Calculated properties

- amorphous InGaZnO4 of low density (5.24 g/cm³), O atom (bonded to 1 In, 1 Ga and 2 Zn at 1.83 to 2.17 Å), defect-free, quenched sample 2: HSE06 on r2SCAN geometries (remark: such values missed their lab check; a learned potential made the glass; the sign means little, as η is near 1) ¹⁷O quadrupolar coupling constant C_Q 3.31 MHz